## perovskite BaCeO3, stress-free, space group Pnma, pseudocubic axes a ≤ b ≤ c, single domain at 0 K and fixed strain
DFT (LDA) results
ε_s along a: 26.2
static dielectric tensor component ε_bb: 25.1
static permittivity parallel to the c axis: 25.1

## perovskite-type CdZrO3, stress-free, space group R3c, pseudocubic axes a ≤ b ≤ c, single domain at 0 K and fixed strain
DFT (LDA) results
remark: not checked against measurements
ε_s along a: 26.2
static dielectric tensor component ε_bb: 26.2
static permittivity parallel to the c axis: 26.6

## RP Sr2TiO4, stress-free, space group I4/mmm, the ideal Ruddlesden-Popper cell's axes a ≤ b, single domain at 0 K and fixed strain
DFT-PBEsol results
remark: the same calculation in r2SCAN+rVV10 missed its lab check
ε_s along a: 87.5
static dielectric tensor component ε_bb: 87.5
static permittivity parallel to the c axis: 19.8

## rutile-phase TiO2, stress-free, space group P42/mnm, the ideal rutile cell's axes a ≤ b, single domain at 0 K and fixed strain
r2SCAN+rVV10 with its own Born charges and ε∞ results
remark: this method missed its lab check; functionals disagree over twofold along one direction; undoped rutile TiO2 comes out much too soft
ε_s along a: 258
static dielectric tensor component ε_bb: 258
static permittivity parallel to the c axis: 414

## perovskite LaGaO3, stress-free, space group Pnma, pseudocubic axes a ≤ b ≤ c, single domain at 0 K and fixed strain
DFT (LDA) results
ε_s along a: 24.5
static dielectric tensor component ε_bb: 26.6
static permittivity parallel to the c axis: 26.6

## perovskite-type SrSnO3, stress-free, space group Pnma, pseudocubic axes a ≤ b ≤ c, single domain at 0 K and fixed strain
r2SCAN+rVV10 with PBEsol's Born charges and ε∞ results
ε_s along a: 16.3
static dielectric tensor component ε_bb: 15.9
static permittivity parallel to the c axis: 15.9

## RP Sr3Ti2O7, (001) film at +0.5% biaxial strain, space group I4/mmm, the ideal Ruddlesden-Popper cell's axes a ≤ b, single domain at 0 K and fixed strain
r2SCAN+rVV10 with its own Born charges and ε∞ results
remark: this method missed its lab check
ε_s along a: 222
static dielectric tensor component ε_bb: 222
static permittivity parallel to the c axis: 25.8

## perovskite-type NdScO3, stress-free, space group Pnma, pseudocubic axes a ≤ b ≤ c, single domain at 0 K and fixed strain
r2SCAN+rVV10 with PBEsol's Born charges and ε∞ results
ε_s along a: 23.9
static dielectric tensor component ε_bb: 24.0
static permittivity parallel to the c axis: 24.0